Compound; Symmetry; Case; Method; Remark; Formation energy per atom [eV per atom]; lab value
monoclinic ordered CaAs₀.₅P₂.₅; #8; -; DFT-LDA; doubtful: it includes the strain energy of another functional's geometry; -0.65; -
monoclinic Y₂ScInN₄; #12; -; GGA-PBEsol; -; -1.39; -
ZrTiSi2; Pmn21; -; GGA-PBE; doubtful: it includes the strain energy of another functional's geometry; -0.85; -
cubic H₄NBr; #215; -; PBE+D3; -; -0.75; H4NBr (solid, Pm-3m): formation enthalpy = -270.8 kJ/mol (298 K)
ellisite (Tl3AsS3); R3m; -; GGA-PBEsol; -; -0.29; -
Sn2GeSeTe2; P3m1; -; r²SCAN; doubtful: it includes the strain energy of another functional's geometry; -0.22; -
cubic LiAg₂Ga; #225; -; GGA-PBE; doubtful: it includes the strain energy of another functional's geometry; -0.22; -
tetragonal CuSnO₂; #99; two-dimensional (2D) nanosheet, 1-layer; MACE-MPA-0 (machine-learned potential); doubtful: it includes the strain energy of another functional's geometry; -0.96; -
tetragonal Li₄BaN₂; #141; -; PET-OMat-S (machine-learned potential); -; -0.44; -
orthorhombic CsKPO₃F; #62; -; DFT-LDA; doubtful: it includes the strain energy of another functional's geometry; -2.68; -
delafossite CuInO2; R-3m; -; GGA-PBE; -; -1.11; -
cubic Lu₃ScS₄; #221; -; GGA-PBE; -; -1.84; -
orthorhombic Ni₂GaBi; #26; -; SevenNet-l3i5 (machine-learned potential); -; -0.10; -
monoclinic FeMoSi₂; #4; -; GGA-PBEsol; -; -0.43; -
Ti3SnS8; P-3m1; sheet, 1 layer; PBE+D3(BJ); -; -1.05; -
KNaTiO3; C2/c; -; GGA-PBEsol; -; -2.52; -